Computed values

Compound	Symmetry	System	Functional	Result
tetragonal MnMoCo2Ni4	P4/mmm, No. 123	1 + 1 superlattice	DFT-PBEsol	magnetic moment per atom 0.62 μB/atom
orthorhombic Hf2Ni8AgHg	Pmn2_1, No. 31	2 + 2 superlattice	hybrid DFT (HSE06)	electronic density of states near the Fermi level (within about 0.4 eV) 0.452 states/eV per atom